ScAg7 (No. 225)
functional: DFT-r2SCAN
L* value: 85
colour parameter a*: 0.00
b*: -6
CIELAB chroma: 6

Hf2ON2 (C2/c)
functional: DFT-HSE06
calculated energy band gap: 3.4 eV

La2YTaO7 (No. 63)
functional: r2SCAN + spin-orbit coupling
SOC-induced valence-band spin splitting: 0.00 meV
k-linear spin-splitting coefficient of the valence band: 0.00 eV Å
conduction-electron spin splitting: 0.00 meV
conduction-band spin-splitting constant α: 0.00 eV Å

BaMgZn2In2 (No. 164)
functional: DFT-r2SCAN
quadrupole asymmetry parameter for zinc: 0.00
absolute value of eQV_zz/h at the zinc nucleus: 12.1 MHz
highest NQR transition frequency for Zn: 3.62 MHz
indium electric field gradient (Vzz): 10.7 ×10²¹ V/m²
quadrupole asymmetry parameter for indium: 0.00
absolute value of eQV_zz/h at the indium nucleus: 201 MHz

LaNiPtAl2 (P4/nmm)
functional: DFT-r2SCAN
spectral width of the hyperbolic regime: 0.00 eV
average interband dielectric loss factor ε″ over the 800–2500 nm band: 38

K2NaTlO3 (No. 14)
functional: DFT-r2SCAN
conduction-band effective mass: 0.45 mₑ

Sr4GaSn (No. 15)
functional: DFT-r2SCAN
ΔEf: -0.5 eV/atom

Pa6P2Te3S (No. 12)
functional: r2SCAN+rVV10
6d orbital population per Pa atom (occupied states): 3.1
5f orbital population per Pa atom (occupied states): 1.7
barycentre of the filled part of the Pa 5f band referenced to the Fermi energy: -1.06 eV
3p orbital population per P atom (occupied states): 3.1
barycentre of the filled part of the P 3p band referenced to the Fermi energy: -3.59 eV
5s orbital population per Te atom (occupied states): 1.5

La8GeSb3Te4 (R-3m)
functional: r2SCAN+rVV10
orbital-resolved DOS at EF for La 5d (eV⁻¹ per La atom): 0.62
orbital-resolved DOS at EF for La 4f (eV⁻¹ per La atom): 0.097
orbital-resolved DOS at EF for Ge 4s (eV⁻¹ per Ge atom): 0.001
orbital-resolved DOS at EF for Ge 4p (eV⁻¹ per Ge atom): 0.11
orbital-resolved DOS at EF for Sb 5s (eV⁻¹ per Sb atom): 0.002
orbital-resolved DOS at EF for Sb 5p (eV⁻¹ per Sb atom): 0.082

LaMg2AuGa (No. 107)
functional: DFT-r2SCAN
absolute value of eQV_zz/h at the magnesium nucleus: 2.24 MHz
highest NQR transition frequency for Mg: 0.628 MHz
gallium electric field gradient (Vzz): 2.87 ×10²¹ V/m²
quadrupole asymmetry parameter for gallium: 0.00
absolute value of eQV_zz/h at the gallium nucleus: 11.9 MHz
highest NQR transition frequency for Ga: 5.94 MHz

Cs2AgAcCl6 (No. 225)
functional: DFT-HSE06
calculated energy band gap: 4.8 eV

MnC2O4·3H2O (No. 54)
functional: r2SCAN+U+rVV10 shifted to the HSE06 gap
E_onset (direct absorption, α = 1/μm): 4.32 eV
calculated onset–gap separation (E_onset − E_gap): 0.05 eV
E_onset (direct absorption, α = 10/μm): 5.85 eV
589 nm absorption coefficient due to k-conserving transitions: 0.00 per μm
ideal solar cell efficiency for a 0.5 μm thick absorber with direct absorption only: 0.0 %